Calculated properties

## zinc blende ZnO with Li on 8.33% of the cation sites and Ga on 8.33% of the cation sites, stress-free, one quasi-random Zn40Li4Ga4O48 cell
r2SCAN+rVV10 results
Bader charge of Zn (average): 1.28 e
Bader charge of Ga (average): 1.90 e
Bader charge of Li (average): 0.89 e
Bader charge of O (average): -1.30 e

## layered hexagonal ZnO doped with 50 cat% Mg, held flat, film constrained in plane to the (0001) net of the wurtzite phase, equibiaxial strain +2%, alloy modeled by one Zn24Mg24O48 SQS
r2SCAN+rVV10 results
Bader charge of Zn (average): 1.29 e
Bader charge of Mg (average): 1.74 e
Bader charge of O (average): -1.51 e